RPBE on r2SCAN geometries predicts that Nb on Ni's site in amorphous Ni50Ta50 (mean over sites) (remark: the same calculation in r2SCAN missed its lab check; a learned potential made the glass; some hops end in hardly any well; only 1 site gave a value; sites were chosen for an easy hop of the host's atom) has an activation energy of the vacancy hop relative to Ni's own (barrier difference less binding) of 0.53 eV.
RPBE on r2SCAN geometries predicts that Mg on Ni's site in amorphous Ni50Zr50 (mean over sites) (remark: the same calculation in r2SCAN missed its lab check; a learned potential made the glass; only 1 site gave a value; sites were chosen for an easy hop of the host's atom) has an activation energy of the vacancy hop relative to Ni's own (barrier difference less binding) of -0.52 eV.
RPBE on r2SCAN geometries predicts that Bi on Ni's site in amorphous Ni50Ta50 (mean over sites) (remark: the same calculation in r2SCAN missed its lab check; a learned potential made the glass; some hops end in hardly any well; only 1 site gave a value; sites were chosen for an easy hop of the host's atom) has an activation energy of the vacancy hop relative to Ni's own (barrier difference less binding) of -0.10 eV.
RPBE on r2SCAN geometries predicts that amorphous Ni₆₀Nb₄₀ with one Ni atom replaced by Zn (average over sites) (remark: the same calculation in r2SCAN missed its lab check; a learned potential made the glass; only 2 sites gave a value; sites were chosen for an easy hop of the host's atom) has an activation energy of the vacancy hop relative to Ni's own (barrier difference less binding) of -0.28 eV.
DFT (r2SCAN) gives Ti on Ni's site in amorphous Ni55W45 (mean over sites) (remark: this method missed its lab check; a learned potential made the glass; only 1 site gave a value; sites were chosen for an easy hop of the host's atom) an activation energy of the vacancy hop relative to Ni's own (barrier difference less binding) of -0.77 eV.